DFT results

compound & space group & case & functional & remark & result \\
\hline
SiO₂ on Si₀.₇₅Ge₀.₂₅(110) pseudomorphic to Si & - & Si dangling bond (backed by three Si, a centre of the Pb family) near the interface, 0.7 Å into the Si0.75Ge0.25 from interface 2, total charge 0, reaction: Si• + H2 → Si-H + H & LC-ωPBE + transition-state theory with a kT/h prefactor & one path at one site in one model; the released atom ends up bonded, not free; the same calculation in HSE06 missed its lab check & log10 of the ZPE-corrected forward rate constant in s⁻¹ at 125 °C 1.1; log10 of the ZPE-corrected forward rate constant in s⁻¹ at 400 °C 6.2; log10 of the ZPE-corrected reverse rate constant in s⁻¹ at 125 °C 8.0; log10 of the ZPE-corrected reverse rate constant in s⁻¹ at 400 °C 10.2 \\
Al in place of one Si atom in the top plane of the Co/Si-terminated CoSi2(110) surface & - & - & r2SCAN+rVV10 on rescaled rev-vdW-DF2 geometries & the same calculation in rev-vdW-DF2 missed its lab check on pure metals & reaction energy ΔE for host + Al(s) → Al-substituted host + Si(s) 0.06 eV; E_seg (vs. equivalent site 3.8 Å deep, negative when this site is preferred) -0.10 eV \\
InAs & - & lithium at an interstitial site, charge +1 & PBEsol & the host's gap nearly or wholly closes in this functional & stretching force constant between lithium and each of its 4 nearest arsenic atoms 1.0 eV/Å²; stretching force constant between lithium and each of its 6 nearest indium atoms 0.8 eV/Å² \\
AlSb & F-43m & extrinsic stacking fault on (111) & PBEsol on r2SCAN geometries & not checked against measurements & planar fault energy 19.2 mJ/m² \\